Simulation summary

We ran DFT (PBEsol) on Ag_Mg in chalcopyrite magnesium silicon phosphide (1 in 10) and found that its energy of substitution is 1.87 eV.

When Hf_Zr in β-zirconium monosilicide (1 in 12) is calculated with DFT (PBEsol), the energy of substitution is 0.26 eV.

We ran HSE06 hybrid DFT on Sr_Y (next to 7 Pd) in Y₄Pd₃Cu (Pmm2) (1 in 16) and found that its energy of substitution is 1.02 eV.

We ran PET-OMat-S (machine-learned potential) on Pt_Fe in NbFeNiGa (I-4m2) (1 in 8) and found that its energy of substitution is -0.80 eV.

We ran TM on Ag_Mg in SrMg₂AuGa (I4mm) (1 in 10) (remark: doubtful: it includes the strain energy of another functional's geometry) and found that its energy of substitution is 0.26 eV.

We ran HSE06 hybrid DFT on Zn substituting for Al (15-fold site) in Nb3CrAl2C2 (P3m1) (1 in 8) and found that its energy of substitution is 0.66 eV.

When Sb_Sn (next to 6 Te) in ZrSnS₂Te₂ (P3m1) (1 in 8) is calculated with r2SCAN+rVV10, the energy of substitution is 0.43 eV.

When Mn_Fe in ScFe₄Ga (F-43m) (1 in 16) is calculated with r2SCAN meta-GGA, the energy of substitution is 0.18 eV.

We ran r2SCAN meta-GGA on Ga_Zn in Ba₂CuZnO₄ (P4/mmm) (1 in 4) (remark: doubtful: it includes the strain energy of another functional's geometry) and found that its energy of substitution is 0.35 eV.

We ran AM05 on B_P in Nb₄CoP (P4/mcc) (1 in 4) (remark: doubtful: it includes the strain energy of another functional's geometry) and found that its energy of substitution is 1.19 eV.

We ran DFT (PBEsol) on Co_Zn in Ti₂ZnN (P6₃/mmc) (1 in 8) and found that its energy of substitution is 1.02 eV.

When O substituting for F (next to 1 Sn) in Rb2PbSnF6 (R3) (1 in 24) is calculated with HSE06 hybrid DFT (remark: doubtful: a missing or small moment may come from starting with too little spin, or none), the energy of substitution is 3.08 eV.

When S_As (site 6 of 8) in ordered In₀.₂₅Al₀.₇₅BAs₂ (Cm) (1 in 24) is calculated with DFT (PBEsol) (remark: doubtful: it relaxed to a cell whose proportions differ from the given one's by over 8%), the energy of substitution is 0.77 eV.

We ran rev-vdW-DF2 on Ga_Sn in PbSnTe₂ (Amm2) (1 in 6) and found that its energy of substitution is 0.58 eV.

When Cl substituting for S (site 2 of 4) in SrB2S4 (Cc) (1 in 24) is calculated with r2SCAN meta-GGA, the energy of substitution is 1.42 eV.

When Ta_Nb in NbPd₃Zn₂ (P4/mmm) (1 in 4) is calculated with r2SCAN+SOC (remark: doubtful: it includes the strain energy of another functional's geometry), the energy of substitution is 0.05 eV.

We ran rVV10 on Pt substituting for Cu in CuSiO3 (Pmma) (1 in 6) (remark: not the ground state) and found that its energy of substitution is 1.35 eV.

We ran PET-OMat-S (machine-learned potential) on Hg substituting for B (site 4 of 4) in B3Si (C2/m) (1 in 48) and found that its energy of substitution is 5.73 eV.

When Ca substituting for Y in CsYZnTe3 (Cmcm) (1 in 6) is calculated with MACE-MPA-0+D3(BJ) (machine-learned potential), the energy of substitution is 0.44 eV.

We ran DFT-LDA on Re_Ga in hexagonal InGaO₃ (P6₃/mmc) (1 in 6) (remark: doubtful: it includes the strain energy of another functional's geometry) and found that its energy of substitution is 4.62 eV.

We ran r2SCAN+rVV10 on Sn_Tl (6-fold site) in Nb₂Tl₅S₄Cl₉ (Immm) (1 in 10) and found that its energy of substitution is 1.62 eV.

When Sb substituting for Te in KNaCu2Te2 (P-3m1) (1 in 8) is calculated with r2SCAN meta-GGA, the energy of substitution is 1.25 eV.

We ran PET-OMat-S (machine-learned potential) on Ga_Pt (site 1 of 3) in PtPdSi (Pm) (1 in 12) and found that its energy of substitution is 1.96 eV.

We ran BEEF-vdW on Au substituting for Zn in Ba2ZnO3 (C2/c) (1 in 4) (remark: doubtful: it includes the strain energy of another functional's geometry) and found that its energy of substitution is 3.44 eV.